{"formula": "Y20Si11Sb", "sg": "Amm2", "xc": "r²SCAN", "cell volume per atom [A^3/atom]": 25.0}
{"formula": "hexagonal Nb₂Co₁₂P₇", "sg": "P6̄", "xc": "r²SCAN", "cell volume per atom [A^3/atom]": 11.2}
{"formula": "YCuOSe", "sg": "P4/nmm", "xc": "r²SCAN", "cell volume per atom [A^3/atom]": 16.4}
{"formula": "tetragonal BaZnBiSb", "sg": "I4/mmm", "xc": "r2SCAN+rVV10", "cell volume per atom [A^3/atom]": 30.8}
{"formula": "Cd2GeP4", "sg": "Pnma", "xc": "r²SCAN", "cell volume per atom [A^3/atom]": 21.9}
{"formula": "orthorhombic LiGeAsTe", "sg": "Pca2₁", "xc": "r²SCAN", "cell volume per atom [A^3/atom]": 26.4}
{"formula": "orthorhombic Hf₃Al", "sg": "Cmcm", "xc": "r²SCAN", "cell volume per atom [A^3/atom]": 20.8}
{"formula": "triclinic Pd₁₅MoSe₃₂", "sg": "P1̄", "xc": "r²SCAN", "cell volume per atom [A^3/atom]": 20.9}